DFT results

BaSi2O5 (Pnma) / RPBE / electronic dielectric constant: 2.66
wurtzite ZnO (P6_3mc, hexagonal) / PBE0 / electronic dielectric constant: 3.72 [experimental value: electronic permittivity 3.75 (wurtzite)]